| Formula | Space group | Case | Method | Remark | Result |
|---|---|---|---|---|---|
| Cu | Fm-3m, cubic | Mn_Cu–Si_Cu defect pair, 108-site supercell, 4.40 Å apart, on lattice sites 4.37 Å apart, sharing 2 host neighbours | r2SCAN meta-GGA | this method missed its lab check on indium's pairs in Cu and Ag | binding energy (positive for attraction) 0.000 eV |
| Ru | P6_3/mmc, hexagonal | Cl–Cl complex, with each Cl sitting off-centre in its own Ru vacancy,, 96-site supercell, 2.75 Å apart, on lattice sites 2.65 Å apart, sharing no host neighbours, each Cl beside 4 Ru | RPBE on rescaled r²SCAN geometries | the same calculation in r2SCAN missed its lab check on indium's pairs in Cu and Ag; may include binding to the vacancy beside Cl | binding energy (positive for attraction) 0.961 eV |
| Rh | Fm-3m | Mn-O pair (Mn on Rh's site and interstitial O), 108-site supercell, 1.81 Å apart, sharing no host neighbours, O beside 3 Rh | r2SCAN meta-GGA | not checked against measurements | binding energy (positive for attraction) 0.611 eV |
| Mo | Im-3m, cubic | interstitial-substitutional N-P pair (P on the Mo site), 108-site supercell, 2.84 Å apart, sharing no host neighbours, N beside 5 Mo | r2SCAN meta-GGA | not checked against measurements; the interaction reaches far, so further shells and periodic images may matter; may not be converged with the k-mesh | binding energy (positive for attraction) 0.060 eV |
| one Se atom on free-standing graphene with a divacancy whose 4 rim atoms are replaced by N | - | - | HSE06-D3(BJ) on r²SCAN+rVV10 geometries | barely checked against measurements | adsorption energy at the most favorable site (isolated-atom reference, positive if exothermic) 1.19 eV |
| single Re atom on suspended h-BN monolayer containing one Stone-Wales (5-7-7-5) defect | - | - | RPBE on r²SCAN+rVV10 geometries | the same calculation in r2SCAN+rVV10 missed its lab check; a site away from the opening is lower | adsorption energy at the most stable site, relative to the isolated atom (positive = bound) 2.03 eV; energy at the most stable site relative to an adatom on the pristine sheet -2.20 eV |
| Ag | Fm-3m, cubic | In_Ag–Ni_Ag defect pair, 108-site supercell, 5.03 Å apart, on lattice sites 5.03 Å apart, sharing 2 host neighbours | r2SCAN meta-GGA | this method missed its lab check on indium's pairs in Cu and Ag; may not be converged with the k-mesh | binding energy (positive for attraction) -0.006 eV |
| W | Im-3m, cubic | complex formed by two interstitial oxygen atoms, 108-site supercell, 2.19 Å apart, sharing 2 host neighbours, each O beside 4 W | PBEsol on rescaled r²SCAN geometries | not checked against measurements; the interaction reaches far, so further shells and periodic images may matter | binding energy (positive for attraction) 1.016 eV |